Calculated properties

crystal; space group; theory; mean interatomic distance between sulfur and its 2 nearest neighbouring atoms [Å]; mean interatomic distance between selenium and its 2 nearest neighbouring atoms [Å]
ordered BaGaAlSe3.5S0.5; Cm, #8; DFT-r2SCAN; 2.286; 2.411
ordered Al2Se2.5S0.5; Cm, #8; DFT-HSE06; 2.183; 2.406